Calculated properties

## oxygen vacancy near the interface between a HfO<sub>2</sub>/SiO<sub>2</sub> stack and Si<sub>0.75</sub>Ge<sub>0.25</sub>(001) strained to the silicon lattice, 0.3 Å into the Si0.75Ge0.25 from interface 1, the upper (001) face of Si0.75Ge0.25 against SiO2, total charge 0, reaction: Si-Si + H2 → Si-H + H-Si
HISS + transition-state theory with a kT/h prefactor results
remark: one path at one site in one model; not checked against measurements
log10 of the ZPE-corrected forward rate constant in s⁻¹ at 125 °C: -18.8
log10 of the ZPE-corrected forward rate constant in s⁻¹ at 400 °C: -5.6
log10 of the backward rate constant in s⁻¹, including ZPE correction, at 125 °C: -9.4
log10 of the backward rate constant in s⁻¹, including ZPE correction, at 400 °C: -0.1

## amorphous In-Ga-Zn oxide (In:Ga:Zn = 2:3:1), O atom (bonded to 2 In and 1 Ga; 2.81 Å from the defect) at an O vacancy holding two H (charge +2; as one H on metal and a hydroxyl; the missing O was bonded to 1 In, 2 Ga and 1 Zn; nearest metals Ga at 1.8 Å, Ga at 2.3 Å, In at 2.4 Å, Zn at 2.8 Å and Ga at 3.4 Å)
DFT-r2SCAN results
remark: not checked against measurements; a learned potential made the glass; without the cell's charged background, about 0.2 eV higher per unit of positive charge; with the core hole its sign may differ
initial-state O 1s core-level shift (CLS) from the mean O binding energy in the defect-free film: 0.06 eV
initial-state oxygen 1s core-electron binding energy minus that of the same atom without the defect: 0.10 eV

## cubic tungsten [No. 229], W-site Y at an edge dislocation with b ∥ ⟨100⟩, Burgers vector ⟨100⟩, line along ⟨011⟩, glide plane (011), one defect per 8.9 Å of line
DFT-PBEsol results
Y nearest-neighbour distance at the dislocation core: 2.61 Å
net charge of Y at the dislocation core from Löwdin population analysis: -0.14 e
distance r from the core center, most stable site: 1.3 Å
excess Voronoi volume of its most stable site in the clean dislocation core: 24.5 %

## extra W atom in OSG (SiCOH) with a CH3:Si ratio of 1:3, charge +2, Fermi level at mid-gap, mean over cells' lowest sites
PBEsol on r²SCAN geometries results
remark: not checked against measurements; the glass is a bond-switching model
insertion energy relative to bulk W: 7.48 eV
solution energy relative to a free W atom: -1.67 eV

## cubic boron nitride [No. 216], N vacancy defect neighboring Mg at the B position, charge +1, spin 1/2, about C3v symmetry, nucleus: B with 3 N at 1.48 to 1.49 Å, with the most spin, mean of 3 alike
r²SCAN on HSE06 geometries results
C<sub>Q</sub>(¹¹B): 3.32 MHz
spin density integrated over the atom's Voronoi cell: 0.168 electrons

## monoclinic ZrO2 [P21/c], Al on Zr's site next to Sc on Zr's site, charge -1, spin 1/2, about C1 symmetry, nucleus: Al with 6 O at 1.86 to 2.05 Å, part of the defect, 2.05 Å from the atom with the most spin
PBEsol on HSE06 geometries results
remark: this charge is never the stable one; the isotropic part lacks core polarization
isotropic component of the aluminum-27 hyperfine interaction: -19.0 MHz
b(²⁷Al) = (A<sub>∥</sub> − A<sub>iso</sub>)/2: 0.61 MHz

## the aqueous cleavage of the Si-O bond of SiF3-OHf(OH)3 (a cluster model of a silicate of Hf) by HF, 3 further explicit waters, etchant at 1 mol/L, associative path
PBE0-D3(BJ)/SMD//B3LYP-D4 results
remark: this method missed its lab check; includes the metal's uptake of water; the metal may hold too few waters; forms with a further bridge, which can be much lower, were left out
G<sub>rel</sub> of the 3rd intermediate (adduct, T = 25 °C, zero at isolated reactants): -37.3 kJ/mol
Gibbs free energy change from the separated reactants to the fourth intermediate (an adduct) at 25 °C: -36.5 kJ/mol
Gibbs free energy of the fifth transition state (Si–O bond cleavage) relative to the separated reactants at 25 °C: -12.3 kJ/mol
Gibbs energy ΔG of the post-reactive complex relative to the reactants at infinite separation (25 °C): -37.2 kJ/mol

## a-SiO<sub>2</sub> (free OH areal density 1.4 nm⁻²), one impact of a neutral 5 eV F atom, incident along the normal, aimed at a point 0.1 Å from the highest Si atom, on a line that passes 1.28 Å from O at the top and 1.96 Å from H 0.1 Å above the top, slab at 0 K, at the moment of the greatest force on the projectile
RPBE on r²SCAN geometries results
remark: not checked against measurements; one trajectory, not a mean; a learned potential made the glass
potential energy referenced to the undisturbed surface and a distant projectile: 2.35 eV